Computed values

crystal & space group & system & method & remark & valence band maximum below the vacuum level [eV] \\
\hline
Ga3Al2N2P3(010) slab & Cm, monoclinic & t_film = 3.6 Å & HISS & - & 6.65 \\
HMnCl3 & - & sheet & r²SCAN+rVV10 & - & 6.45 \\
ZnPS3 & - & Cd substituting for Zn in a sheet, 1 in 6 & PBEsol & - & 6.29 \\
Ca2CdI6 & P-31m & sheet, 1 layer & r²SCAN+rVV10 & - & 6.98 \\
La3AgO6 & P2/m & (110) surface, 6.4 Å film & PBEsol & - & 5.42 \\
GaTaO4(110) slab & C2/m, monoclinic & t_film = 7.2 Å & MS-PBEl & - & 7.04 \\
Sb4S2SeTe3 & Cm, monoclinic & 2D sheet, 2 monolayers & PBEsol+D3(BJ) & doubtful & 5.98 \\
NaAlI4(100) slab & I-4, tetragonal & t_film = 7.1 Å & HISS+SOC & - & 7.43 \\
KCuH2 & C2/m & (110) surface, 8.3 Å film & HISS & - & 4.24 \\
CdGaSbTe(11-20) slab & R3m, rhombohedral & t_film = 4.4 Å & PBEsol & - & 5.16 \\
ordered Zr0.5Ti0.5I2 & Cm, monoclinic & 2D sheet, 2 monolayers & r²SCAN+D3(BJ) & doubtful & 4.19 \\
MgCd4S3Se2(11-20) slab & R3m, rhombohedral & t_film = 8.3 Å & r²SCAN+D3(BJ) & - & 6.16 \\
DyAlO3 perovskite(001) slab & - & t_film = 10.3 Å & HSE06 & doubtful & 7.14 \\
Bi2Te2Se & P21/m & (010) surface, 4.3 Å film & LDA & - & 5.46 \\
MgHg2SeTe2 & Cm & (010) surface, 6.8 Å film & PBEsol & - & 5.29 \\
ScGa2N3(110) slab & Cmc2_1, orthorhombic & t_film = 9.7 Å & r2SCAN & - & 4.94 \\
Mo3S3SeTe2 & Cm & sheet, 2 layers & HSE06+D3 & doubtful & 4.34 \\
In3Ga2As5 & C2 & (100) surface, 9.4 Å film & r²SCAN+D3(BJ) & doubtful: the cells may differ in a second way, such as a distortion that only some of them made, so their differences needn't come from the stated change & 5.07 \\
CsZnBr3(001) slab & C2/m, monoclinic & t_film = 17.4 Å & r2SCAN & - & 6.53 \\
Pb4CdTe5(100) slab & C2/m, monoclinic & t_film = 3.9 Å & HISS & - & 4.85 \\
Cs2PbSbH & P21/m & (010) surface, 9.3 Å film & r2SCAN & - & 2.66 \\
MnSn4Te5 & I4 & (110) surface, 20.7 Å film & HSE12s & not the ground state & 4.44 \\
Lu4Hf3O12(001) slab & P-1, triclinic & t_film = 12.4 Å & PBEsol & - & 5.79 \\
Ga2SSeTe & Cm & (010) surface, 9.7 Å film & PBEsol & - & 5.41 \\